Computed values

With r2SCAN meta-GGA, we obtain for an In atom (with a share of the trapped electrons; neighbours O at 2.17, 2.18, 2.18 and 2.33 Å; nearest metal Ga at 2.68 Å; 1.81 Å from the defect) at an O vacancy (charge 0; the missing O was bonded to 1 In, 2 Ga and 1 Zn; nearest metals Ga at 1.8 Å, In at 1.8 Å, Zn at 2.5 Å, Ga at 2.5 Å and Ga at 3.5 Å) in amorphous phase of In-Ga-Zn-O with 3:2:1 cation stoichiometry (remark: a learned potential made the glass) an additional s electron count in the atom's sphere compared with its defect-free value of 0.12.

Calculations on an In atom (with a share of the trapped electrons; neighbours O at 2.10, 2.30, 2.30, 2.39 and 2.43 Å; nearest metal In at 2.73 Å; 1.76 Å from the defect) at an O vacancy with one H 2.2 Å away (charge -1; as H on metal; the missing O was bonded to 1 Ga and 2 Zn; the metals nearest to the vacant site are In at 1.6 Å, In at 1.8 Å, Ga at 2.5 Å, Zn at 2.6 Å and Zn at 3.2 Å) in amorphous phase of In-Ga-Zn-O with 2:1:3 cation stoichiometry with r2SCAN meta-GGA (remark: a learned potential made the glass; the structure isn't a minimum in HSE06; metals trap two of the electrons, and in HSE06 such forms are almost never as stable as charge +1; includes a lasting rearrangement of the glass) yield an additional s electron count in the atom's sphere compared with its defect-free value of 0.10.

Calculations on an In atom (with a share of the trapped electrons; neighbours O at 2.04, 2.20, 2.23 and 2.37 Å; nearest metal Zn at 2.94 Å; 2.05 Å from the defect) at an O vacancy holding one H (charge -1; as H on metal; the missing O was bonded to 3 In and 1 Zn; nearest metals In at 1.7 Å, Zn at 1.7 Å, In at 2.1 Å, In at 2.5 Å and Ga at 3.6 Å) in amorphous InGaZnO4 with r2SCAN meta-GGA (remark: a learned potential made the glass; it may ionize in a larger cell; metals trap two of the electrons, and in HSE06 such forms are almost never as stable as charge +1) yield an additional s electron count in the atom's sphere compared with its defect-free value of 0.20.

With r2SCAN meta-GGA, we obtain for a Zn atom (with a share of the trapped electrons; neighbours O at 1.95, 2.05 and 2.06 Å; nearest metal Ga at 2.46 Å; 4.11 Å from the defect) at interstitial H (charge -1; as a hydroxyl; nearest metals Ga at 2.4 Å, Ga at 2.5 Å, Zn at 2.8 Å, Ga at 2.9 Å and Ga at 3.0 Å) in amorphous Ga-Zn oxide (Ga:Zn = 5:1) (remark: a learned potential made the glass; metals trap two of the electrons; includes a lasting rearrangement of the glass) an additional s electron count in the atom's sphere compared with its defect-free value of 0.07.

Calculations on an In atom (with a share of the trapped electrons; neighbours O at 2.08, 2.13, 2.17 and 2.59 Å; nearest metal In at 2.89 Å; 1.43 Å from the defect) at an O vacancy with one H 3.3 Å away (charge -1; as H on metal; the missing O was bonded to 3 In; the metals nearest to the vacant site are In at 1.4 Å, In at 1.9 Å, In at 2.3 Å, In at 3.1 Å and In at 3.8 Å) in amorphous form of In₂O₃ with r2SCAN meta-GGA (remark: a learned potential made the glass; metals trap two of the electrons, and in HSE06 such forms are almost never as stable as charge +1) yield an additional s electron count in the atom's sphere compared with its defect-free value of 0.10.

With r2SCAN meta-GGA, we obtain for a Ga atom (with a share of the trapped electrons; neighbours O at 1.85, 1.91 and 2.02 Å; nearest metal In at 2.67 Å; 1.52 Å from the defect) at an O vacancy (charge 0; the missing O was bonded to 1 In, 1 Ga and 1 Zn; nearest metals Ga at 1.5 Å, In at 1.6 Å, Zn at 2.2 Å, Ga at 3.3 Å and Ga at 3.6 Å) in amorphous phase of In-Ga-Zn-O with 1:4:1 cation stoichiometry (remark: a learned potential made the glass) an additional s electron count in the atom's sphere compared with its defect-free value of 0.08.

With r2SCAN meta-GGA, we obtain for an In atom (with a share of the trapped electrons; neighbours O at 2.05, 2.23, 2.31 and 2.41 Å; nearest metal In at 2.70 Å; 3.71 Å from the defect) at interstitial H (charge -1; as a hydroxyl; nearest metals Ga at 2.3 Å, Ga at 2.6 Å, In at 2.6 Å, In at 2.9 Å and Ga at 3.1 Å) in amorphous In-Ga oxide (In:Ga = 1:1) (remark: a learned potential made the glass; metals trap two of the electrons, and in HSE06 such forms are almost never as stable as charge +1; includes a lasting rearrangement of the glass) an additional s electron count in the atom's sphere compared with its defect-free value of 0.13.

With r2SCAN meta-GGA, we obtain for a Zn atom (with a share of the trapped electrons; neighbours O at 2.01, 2.04 and 2.09 Å; nearest metal In at 2.84 Å; 1.75 Å from the defect) at an O vacancy holding one H (charge -1; as H on metal; the missing O was bonded to 2 In and 2 Zn; nearest metals Zn at 1.8 Å, In at 1.8 Å, Zn at 2.3 Å, In at 2.3 Å and Zn at 3.3 Å) in amorphous oxide of In and Zn in the atomic ratio 2:1 (remark: a learned potential made the glass; the structure isn't a minimum in HSE06; it may ionize in a larger cell; metals trap two of the electrons, and in HSE06 such forms are almost never as stable as charge +1) an additional s electron count in the atom's sphere compared with its defect-free value of 0.05.

Calculations on a Ga atom (with a share of the trapped electrons; neighbours O at 1.94, 1.96 and 1.97 Å; nearest metal Zn at 2.61 Å; 1.34 Å from the defect) at an O vacancy (charge 0; the missing O was bonded to 2 Ga and 1 Zn; nearest metals Ga at 1.3 Å, Zn at 1.9 Å, Ga at 2.7 Å, Zn at 2.8 Å and In at 3.4 Å) in amorphous phase of In-Ga-Zn-O with 2:1:2 cation stoichiometry with r2SCAN meta-GGA (remark: a learned potential made the glass; includes a lasting rearrangement of the glass) yield an additional s electron count in the atom's sphere compared with its defect-free value of 0.14.

With r2SCAN meta-GGA, we obtain for a Zn atom (with a share of the trapped electrons; neighbours O at 1.96, 2.03 and 2.24 Å; nearest metal Zn at 2.52 Å; 1.94 Å from the defect) at an O vacancy holding one H (charge -1; as H on metal; the missing O was bonded to 1 In and 3 Zn; nearest metals Zn at 1.7 Å, Zn at 1.9 Å, In at 2.1 Å, Zn at 2.6 Å and Zn at 2.9 Å) in amorphous oxide of In and Zn in the atomic ratio 1:5 (remark: a learned potential made the glass; it may ionize in a larger cell; metals trap two of the electrons, and in HSE06 such forms are almost never as stable as charge +1) an additional s electron count in the atom's sphere compared with its defect-free value of 0.12.

Calculations on an In atom (with a share of the trapped electrons; neighbours O at 2.09, 2.11 and 2.13 Å; nearest metal Zn at 2.74 Å; 1.59 Å from the defect) at an O vacancy (charge 0; the missing O was bonded to 2 In and 1 Zn; nearest metals In at 1.6 Å, Zn at 1.6 Å, In at 2.1 Å, Zn at 2.9 Å and Zn at 3.2 Å) in amorphous oxide of In and Zn in the atomic ratio 1:2 with r2SCAN meta-GGA (remark: a learned potential made the glass) yield an additional s electron count in the atom's sphere compared with its defect-free value of 0.11.

With r2SCAN meta-GGA, we obtain for a Zn atom (with a share of the trapped electrons; neighbours O at 1.94, 2.07 and 2.16 Å; nearest metal Zn at 2.45 Å; 4.13 Å from the defect) at interstitial H (charge -1; as a hydroxyl; nearest metals Zn at 2.5 Å, Zn at 2.6 Å, Zn at 2.7 Å, Zn at 2.8 Å and Zn at 2.9 Å) in amorphous oxide of Ga and Zn in the atomic ratio 1:5 (remark: a learned potential made the glass; metals trap two of the electrons, and in HSE06 such forms are almost never as stable as charge +1; includes a lasting rearrangement of the glass) an additional s electron count in the atom's sphere compared with its defect-free value of 0.07.

Calculations on an In atom (with a share of the trapped electrons; neighbours O at 2.15, 2.21, 2.22 and 2.33 Å; nearest metal Ga at 2.58 Å; 1.54 Å from the defect) at an O vacancy with one H 3.6 Å away (charge -1; as H on metal; the missing O was bonded to 1 In and 2 Ga; the metals nearest to the vacant site are In at 1.5 Å, Ga at 1.7 Å, In at 2.5 Å, Ga at 3.0 Å and Ga at 3.3 Å) in amorphous oxide of In and Ga in the atomic ratio 1:2 with r2SCAN meta-GGA (remark: a learned potential made the glass; metals trap two of the electrons, and in HSE06 such forms are almost never as stable as charge +1) yield an additional s electron count in the atom's sphere compared with its defect-free value of 0.13.

Calculations on a Ga atom (with a share of the trapped electrons; neighbours O at 1.86 and 1.94 Å; H at 1.59 Å; nearest metal Zn at 2.39 Å; 1.39 Å from the defect) at an O vacancy with one H 2.4 Å away (charge -1; as H on metal; the missing O was bonded to 1 Ga and 2 Zn; the metals nearest to the vacant site are Ga at 1.4 Å, Zn at 1.6 Å, Zn at 1.7 Å, Ga at 3.3 Å and Ga at 3.4 Å) in amorphous Ga-Zn oxide (Ga:Zn = 1:1) with r2SCAN meta-GGA (remark: a learned potential made the glass; metals trap two of the electrons) yield an additional s electron count in the atom's sphere compared with its defect-free value of 0.11.

With r2SCAN meta-GGA, we obtain for an In atom (with a share of the trapped electrons; neighbours O at 2.12, 2.15, 2.18 and 2.44 Å; nearest metal In at 2.84 Å; 4.49 Å from the defect) at interstitial H (charge -1; as a hydroxyl; nearest metals Ga at 2.3 Å, Ga at 2.3 Å, Zn at 2.8 Å, Zn at 3.0 Å and In at 3.0 Å) in amorphous phase of In-Ga-Zn-O with 1:2:1 cation stoichiometry (remark: a learned potential made the glass; metals trap two of the electrons, and in HSE06 such forms are almost never as stable as charge +1; includes a lasting rearrangement of the glass) an additional s electron count in the atom's sphere compared with its defect-free value of 0.09.

Calculations on an In atom (with a share of the trapped electrons; neighbours O at 2.11, 2.14, 2.19 and 2.27 Å; nearest metal In at 2.87 Å; 4.05 Å from the defect) at interstitial H (charge -1; as a hydroxyl; nearest metals Zn at 2.5 Å, Zn at 2.6 Å, In at 2.7 Å, In at 2.7 Å and In at 2.8 Å) in amorphous oxide of In and Zn in the atomic ratio 5:1 with r2SCAN meta-GGA (remark: a learned potential made the glass; it may ionize in a larger cell; metals trap two of the electrons, and in HSE06 such forms are almost never as stable as charge +1) yield an additional s electron count in the atom's sphere compared with its defect-free value of 0.12.